DFT results

formula  space group  case  theory  remark  result  measured
rhombohedral Sr₂NCl  R-3m, #166  -  PBEsol  without LO-TO splitting  maximum zone-center phonon frequency (no LO-TO splitting) 388 cm⁻¹  -
CuGe4S2Se3  R3m  -  r2SCAN  doubtful: it relaxed to a cell whose proportions differ from the given one's by over 8%; without LO-TO splitting  maximum zone-center phonon frequency (no LO-TO splitting) 351 cm⁻¹  -
tetragonal Tl₄Cu₃AgS₄  I-42m, #121  -  rVV10  -  reciprocal of the direction-averaged inverse hole effective mass 0.641 m_e; highest zone-center phonon frequency of the computed cell 244.2 cm⁻¹  -
cubic LaZn₄Pd  F-43m, #216  -  HISS  -  min. optical phonon freq. at Γ (imag. as negative) 23.01 cm⁻¹  -
rhombohedral HgMg₃TeSe₃  R3m, #160  -  MS0  -  calculated band gap E_g 1.52 eV  -
monoclinic NaNiO₂  P2₁/c, #14  -  BEEF-vdW  -  E_form -1.17 eV atom⁻¹  -
orthorhombic Ag₃NbSe₂Te₂  Cmm2, #35  -  SevenNet-0 (machine-learned potential)  -  bulk modulus B 21 GPa  -
Ruddlesden-Popper Ba₂ZrO₄  -  pressurized to 12 GPa  r²SCAN+D3(BJ)  -  min. optical phonon freq. at Γ (imag. as negative) 105.4 cm⁻¹; average high-frequency dielectric constant 4.247; directionally averaged long-wavelength refractive index 2.061; optical anisotropy Δn (n_e − n_o) 0.047  -
hexagonal YAu₅  P6/mmm, #191  -  MACE-MPA-0 (machine-learned potential)  without LO-TO splitting  maximum zone-center phonon frequency (no LO-TO splitting) 199 cm⁻¹  -
Cs2MgBrClI2  Immm  -  LDA  -  min. optical phonon freq. at Γ (imag. as negative) 32.36 cm⁻¹; average high-frequency dielectric constant 3.510; directionally averaged long-wavelength refractive index 1.873  -
L12 Pt₃Al  -  (001)-plane biaxial strain: -3.6%  r2SCAN  -  ρ 17.90 g/cc; mean nearest-neighbour (NN) spacing 2.651 angstrom; shortest Pt nearest-neighbour distance 2.651 angstrom; maximum distance from Pt to its first-shell neighbors 2.756 angstrom; out-of-plane strain ε_⊥ for the (001) orientation 3.873 %  unstrained Pt3Al (phase not stated): density 17.453 g/cm³ (X-ray)
Ba5SrS2Se4  C2/m  -  HSE06  -  E_form -2.29 eV atom⁻¹  -
tetragonal CsRbCd₂P₂  P4mm, #99  -  r2SCAN  -  highest zone-center phonon frequency of the computed cell 245.3 cm⁻¹  -
tetragonal Hf₂TiNi  P4mm, #99  -  HSE06  -  electronic density of states near the Fermi level (within about 0.2 eV) 0.785 states/eV per atom; average Fermi velocity 3.183 10⁵ m/s  -
orthorhombic Zr₃Mg  Pmmm, #47  constrained to the Zr₃Zn lattice  HISS  doubtful  average Fermi velocity 3.404 10⁵ m/s  -
trigonal Sc₃Te₂Se  P-3m1, #164  uniaxial [0001] strain of -1.5%  HSE06  -  calculated band gap E_g 0.00 eV  -
hexagonal Rb₂NaP  P6₃/mmc, #194  (0001)-plane biaxial strain: -0.75%  PBEsol  without LO-TO splitting  maximum zone-center phonon frequency (no LO-TO splitting) 178 cm⁻¹  -
monoclinic In₄BAs₃Sb₂  Cm, #8  -  r2SCAN  -  ρ 5.695 g/cc; mean nearest-neighbour (NN) spacing 2.481 angstrom; a-axis lattice constant 14.10 angstrom; b lattice parameter 4.244 angstrom; c lattice constant 10.41 angstrom; interaxial angle β in the conventional cell 118.6 °  -
hexagonal Cu₂GaAlO₄  P-6m2, #187  -  r²SCAN+D4  without LO-TO splitting  maximum zone-center phonon frequency (no LO-TO splitting) 852 cm⁻¹  -
rhombohedral Cd₂Ni₃Si  R-3m, #166  constrained to the Mg₂Ni₃Si lattice  PBEsol  -  electronic density of states near the Fermi level (within about 0.2 eV) 0.398 states/eV per atom  -
tetragonal MnAg₂  P4/nmm, #129  -  SevenNet-l3i5 (machine-learned potential)  not the ground state; without LO-TO splitting  maximum zone-center phonon frequency (no LO-TO splitting) 264 cm⁻¹  -
inverse Heusler Co₂NiGa  -  -  PBEsol  -  E_form -0.12 eV atom⁻¹  -
tetragonal YTiIr₂  P4/mmm, #123  -  r2SCAN  -  electronic density of states near the Fermi level (within about 0.2 eV) 0.752 states/eV per atom; average Fermi velocity 3.282 10⁵ m/s; intraband plasma frequency ω_p (isotropic average) 4.410 eV; intraband plasma energy for polarisation parallel to the basal plane 4.215 eV; ħω_p,c 4.777 eV; ρ × λ (directional average) 11.98 10⁻¹⁶ Ω m²  -
tetragonal AgBTe₂  I-42d, #122  -  PBEsol  -  cell volume per atom 23.5 A^3/atom  -
stannite Ag₂CdSnS₄  -  -  r²SCAN+SOC  -  E_form -0.47 eV atom⁻¹  Ag2CdSnS4 (phase not stated): formation enthalpy -383.3 kJ/mol (298 K)
trigonal Be₃Zn₅S₇Se  P3m1, #156  -  PET-MAD-S 1.6 (machine-learned potential)  -  E_form -1.03 eV atom⁻¹  -
monoclinic Co₂Fe  C2/c, #15  uniaxial [010] strain of +2.4%  EAM (force field)  without LO-TO splitting  maximum zone-center phonon frequency (no LO-TO splitting) 308 cm⁻¹  -
tetragonal Mg₄RhCu₃  P4/mmm, #123  -  WC  -  calculated band gap E_g 0.00 eV  -
orthorhombic Ga₂AlP₃  C222, #21  -  DD-RSH-CAM  -  calculated band gap E_g 2.33 eV  -
hexagonal Ti₂RuNiAl₂  P-6m2, #187  -  HSE03  -  calculated band gap E_g 0.00 eV  -
orthorhombic Ag₂O₃  Fdd2, #43  (100)-plane biaxial strain: -3%  MACE-MPA-0 (machine-learned potential)  -  min. optical phonon freq. at Γ (imag. as negative) 77.26 cm⁻¹  -
ZrTiPbO2  Cmcm  -  LDA (VWN)  -  electronic density of states near the Fermi level (within about 0.4 eV) 0.687 states/eV per atom; spin polarization around the Fermi energy 26.56 %; largest local magnetic moment (spin contribution) 0.534 μ_B  -